Simulation summary

Q: What does GW (G0W0@r2SCAN) give for ZnSnAsP (space group I212121) (+2.4% uniaxial strain along [100])?
A: The calculated Eg is 1.0 eV.

Q: What does DFT-PBEsol give for MnW5 (space group Cmmm)?
A: The lowest q = 0 optical phonon frequency ν_opt (minus sign if imaginary) is 113.2 1/cm.

Task: estimate the MACE-MPA-0 (machine-learned potential) result for CdLi2SiSe3Te (space group Cm).
Answer: modulus of rigidity (Hill average) 12.91 GPa, VRH Young's modulus 33.61 GPa, Poisson's ratio (Voigt–Reuss–Hill average) 0.302, polycrystalline longitudinal sound velocity 3.328 km s⁻¹, transverse acoustic velocity vT in polycrystalline form 1.773 km s⁻¹ and Debye temperature from elastic wave velocities 198.5 K

Q: What does PET-OMat-S (machine-learned potential) give for Pt7Mn (space group I4/mmm) (+0.5% [110] uniaxial strain)?
A: The E(ε) − E(0) is 0.232 meV atom⁻¹ and the σ (uniaxial, tension positive) is 0.914 GPa.

Task: estimate the DFT (LDA) result for Pt2Pd2GeSi3 (space group Pm).
Answer: cell volume per atom 15 Å^3/atom

Q: What does DFT-r2SCAN give for Au2Cs3I (space group C2/m) (atomic ordering with C2/m symmetry)?
A: The ΔE vs. Immm order is -1.696 meV atom⁻¹.

Task: estimate the r2SCAN+D3(BJ) result for C4H12Ge (space group Pnma).
Answer: density 1.385 g cm⁻³, nearest-neighbor distance averaged over all atoms 1.140 Å, cell length a 12.89 Å, b 7.956 Å, c 6.205 Å and average nearest-neighbor distance at the 4-coordinate Ge site 1.952 Å

Q: What does PBEsol+DMFT give for InMoMg2O6 (space group R3) (+2% equibiaxial strain in (0001))?
A: The highest long-lived on-site d-electron moment in the paramagnetic (PM) phase is 0.829 μB and the largest instantaneous d-electron local moment is 1.635 μB.

Task: estimate the DFT-HSE06 result for tetragonal rutile SnO2 (-1.5% equibiaxial strain in (100)).
Answer: c 3.145 Å, density 6.998 g cm⁻³, nearest-neighbor distance averaged over all atoms 2.048 Å, shortest O–X distance (X in the first shell) 2.048 Å, longest O–X distance (X = first-shell neighbor) 2.062 Å and ε⊥ (normal to the (100) plane) 1.919 %
Experimentally, unstrained SnO2 (P42/mnm) has a density of 7 g/cm³ (288 to 298 K). Experimentally, unstrained SnO2 (rutile, P42/mnm) has a = 4.738, c = 3.188 Å (299 K, X-ray diffraction).

Task: estimate the PET-MAD-S 1.6 (machine-learned potential) result for CsRb2Ag3As2 (space group R-3m) (-4.5% biaxial strain in the (0001) plane).
Answer: E(ε) − E(0) 15.76 meV atom⁻¹ and half-trace of the in-plane stress tensor (compression negative) -1.981 GPa

Task: estimate the PBEsol+D3 result for C14H20CuF12N2O2 (space group P2/c).
Answer: largest local magnetic moment (spin contribution) 0.541 μB

Task: estimate the LAK result for BiTl2IrO8 (space group Cmmm).
Answer: DOS near EF (about ±0.4 eV) 0.089 states/eV per atom, spin polarization around the Fermi energy 57.54 % and largest local magnetic moment (spin contribution) 1.224 μB

Q: What does AM05 give for PtCr2WC (space group P4/mmm) ((001) plane strained biaxially by +1%, remaining dimensions unchanged)?
A: The DOS near EF (about ±0.4 eV) is 0.971 states/eV per atom and the largest local magnetic moment (spin contribution) is 1.249 μB.

Q: What does MACE-MPA-0 (machine-learned potential) give for AlOsRuZr (space group F-43m)?
A: The modulus of rigidity (Hill average) is 102.6 GPa, the VRH Young's modulus is 265.4 GPa, the elastic modulus C11 is 373.3 GPa, the elastic modulus C12 is 134.4 GPa, the elastic modulus C44 is 92.69 GPa and the Poisson's ratio (Voigt–Reuss–Hill average) is 0.293.

Q: What does DFT-PBEsol give for AlAu2Zr (space group Fm-3m)?
A: The Poisson's ratio (Voigt–Reuss–Hill average) is 0.426, the polycrystalline longitudinal sound velocity is 3.935 km s⁻¹, the transverse acoustic velocity vT in polycrystalline form is 1.414 km s⁻¹ and the Debye temperature from elastic wave velocities is 183.3 K.

Q: What does r2SCAN+D3(BJ) give for FeYI (space group P-3m1) (using the YGaI cell parameters)?
A: The nearest-neighbor distance averaged over all atoms is 2.871 Å and the average nearest-neighbor distance at the 3-coordinate Fe site is 2.399 Å.